At the r²SCAN level, Au2CuGa (Fm-3m) (on the lattice of Au2CuSn) shows an average nearest-neighbour interatomic distance of 2.846 Å and a mean distance d_avg of the 8 nearest atoms from the Ga site of 2.846 Å.
At the PBEsol level, TaMnIr2 (P4/mmm) (spins up-up-down) shows an average nearest-neighbour interatomic distance of 2.701 Å.
At the r²SCAN level, Cu6GaSb (No. 25) (sheared by +4.5% between the [001] and [100] axes) shows an average nearest-neighbour interatomic distance of 2.561 Å, a shortest Sb–X distance (X in the first shell) of 2.657 Å and a maximum distance from Sb to its first-shell neighbors of 2.776 Å.
According to r²SCAN, K2AgCl (Cmcm) (+4.5% shear strain between [001] and [100]) has an average nearest-neighbour interatomic distance of 3.025 Å, a shortest Cl–X distance (X in the first shell) of 3.099 Å and a maximum distance from Cl to its first-shell neighbors of 3.312 Å.
According to r²SCAN, zinc-blende mercury selenide (No. 216) (sheared by +1.5% between the [001] and [110] axes) has an average nearest-neighbour interatomic distance of 2.681 Å, a shortest Se–X distance (X in the first shell) of 2.681 Å and a maximum distance from Se to its first-shell neighbors of 2.682 Å.
At the r²SCAN level, Pb3Se2Te2Zn (No. 25) (at the lattice parameters of Hg3ZnSe2Te2) shows an average nearest-neighbour interatomic distance of 2.644 Å and a mean distance d_avg of the 4 nearest atoms from the Pb site of 2.907 Å.
According to r²SCAN, NiAu4 (Immm) (on the lattice of PdAu4) has an average nearest-neighbour interatomic distance of 2.769 Å and a mean distance d_avg of the 12 nearest atoms from the Ni site of 2.841 Å.
According to r²SCAN, Co2PtSi5Ti (No. 156) (at the lattice parameters of TiCo2NiSi5) has an average nearest-neighbour interatomic distance of 2.268 Å and a mean distance d_avg of the 8 nearest atoms from the Pt site of 2.441 Å.
At the PBEsol level, K2PtBr6 (potassium hexabromoplatinate(IV)) (No. 128) (ε_biax = +2.25% in the (001) plane, all other strains zero) shows an average nearest-neighbour interatomic distance of 2.689 Å, a shortest Br–X distance (X in the first shell) of 2.475 Å and a maximum distance from Br to its first-shell neighbors of 2.477 Å.
According to r²SCAN, Hg3Mn4S3Te4 (No. 160) (at the lattice parameters of Hg3Zn4S3Te4) has an average nearest-neighbour interatomic distance of 2.551 Å and a mean distance d_avg of the 4 nearest atoms from the Mn site of 2.575 Å.
According to r²SCAN, S4Sn3Te4Ti (No. 5) (ε_biax = +1.5% in the (100) plane, all other strains zero) has an average nearest-neighbour interatomic distance of 2.639 Å, a shortest S–X distance (X in the first shell) of 2.416 Å and a maximum distance from S to its first-shell neighbors of 2.689 Å.
According to HSE06, a sheet of Bi2Ge2Se5 (biaxially strained in plane by +1%) has an average nearest-neighbour interatomic distance of 2.839 Å, a shortest Ge–X distance (X in the first shell) of 2.839 Å and a maximum distance from Ge to its first-shell neighbors of 2.856 Å.